## a-InGaZnO4 model prepared by cooling at 270 K/ps, Zn atom (bonded to 3 O; to 4 O without the defect; 2.15 Å from the defect) at an O vacancy holding one H (charge -1; as H on metal; the missing O was bonded to 2 In and 1 Ga; nearest metals Zn at 1.5 Å, In at 1.9 Å, Zn at 2.1 Å, Zn at 2.6 Å and Ga at 3.0 Å)
HSE06 on r2SCAN geometries results
remark: such values missed their lab check; a learned potential made the glass; metals trap two of the electrons, and in HSE06 such forms are almost never as stable as charge +1; includes a lasting rearrangement of the glass; the sign means little, as η is near 1
⁶⁷Zn quadrupolar coupling constant C_Q: -47.9 MHz

## H guest atom in an interstitial hole of the asymmetric 70° (10 -6 -4 1)/(8 -6 -2 -9) grain boundary of A3 (hcp) Ru, site 36 of 112, sorted from most to least stable with an ML potential, 0.99 solute atoms nm⁻²
PBEsol results
remark: not checked against measurements
segregation energy relative to the most stable bulk Ru site (negative = bound): -0.01 eV

## a-SiO2, one CO2 molecule, single-cell bottleneck in a ring containing 9 silicon and 9 oxygen atoms, center-to-nearest-atom distance 2.2 Å in the pristine glass, closest approach 2.49 Å between C and O, evaluated at the transition state
r2SCAN+rVV10 results
remark: a learned potential made the glass
7th highest harmonic frequency from the guest-only partial Hessian: 140 cm^-1
8th highest harmonic frequency from the guest-only partial Hessian: 110 cm^-1

## hydroxylated monoclinic HfO2(001) surface bearing 7.6 bridging OH/nm², after 5.7 OH/nm² were substituted by Br, reaction OH(surface) + HBr(g) → Br(surface) + H2O(g), 1.05 nm² surface cell
HSE06//r2SCAN+rVV10 results
remark: not checked against measurements
integral reaction energy at this coverage, averaged from zero coverage: 0.10 eV
avg. reaction energy, initial coverage 3.8 nm⁻², final coverage as stated: 0.30 eV

## Si(111):H with one H per top Si, etch step (*Si)3SiH + H2O(g) + H2O(g) → (*Si)2SiH(OH) + *SiH + H2O(g) (H2O breaking the Si-Si back bond, with a second H2O as the proton's relay), 1.15 nm² surface cell
ωB97M-V//r2SCAN+rVV10 with a CCSD(T) cluster correction results
remark: not checked against measurements
total binding energy of the two co-adsorbed molecules before reaction (negative if bound): -0.44 eV
energy change of reaction, separated reactants to products after desorption: 0.18 eV
energy of reaction from the isolated reactants to the adsorbed products, without desorption: -0.17 eV
desorption energy of the gaseous reaction product: 0.34 eV